harmonic transition-state theory on r²SCAN+rVV10//rev-vdW-DF2 predicts that CH3CH(CH3)OH* → CH3CH(CH2)OH* + H* on Ru(0001) at a DMPD precoverage of 1.3 nm⁻² (1.59 nm² cell, dmpd: 2,4-dimethylpentadienyl) (remark: the same calculation in rev-vdW-DF2 missed its lab check on clean surfaces' barriers; may be too fast, as any rise to the separated fragments isn't counted) has a log10 of the forward rate constant in s⁻¹ (200 °C) of 7.0, a log10 of the forward rate constant in s⁻¹ (300 °C) of 7.9 and a log10 of the forward rate constant in s⁻¹ (400 °C) of 8.5. harmonic transition-state theory on RPBE//rev-vdW-DF2 predicts that the reaction Ir(hfac)(CO)2* → Ir(hfac)(CO)* + CO* on Ir(211) precovered with 7.7 CO per nm² (1.82 nm² cell, hfac: hexafluoroacetylacetonate) (remark: it may split as it lands; may be too fast, as any rise to the separated fragments isn't counted; the reactant is unbound in this method, so this means little) has a log10 of the forward rate constant in s⁻¹ (200 °C) of 10.4, a log10 of the forward rate constant in s⁻¹ (300 °C) of 10.8 and a log10 of the forward rate constant in s⁻¹ (400 °C) of 11.2. harmonic transition-state theory on RPBE//rev-vdW-DF2 gives the reaction Rh(EtCp)(cod)* + O* → Rh(cyclo[CH2CH2CHCHCH2CHCHCH])(EtCp)* + OH* on Rh(100) (cod: 1,5-cyclooctadiene) (remark: an adsorbed state has a lower form, perhaps behind a barrier; a lower path, on which other bonds change too, may exist) a log10 of the forward rate constant in s⁻¹ (200 °C, per site at unit coverages) of -3.4, a log10 of the forward rate constant in s⁻¹ (300 °C, per site at unit coverages) of -0.5 and a log10 of the forward rate constant in s⁻¹ (400 °C, per site at unit coverages) of 1.5.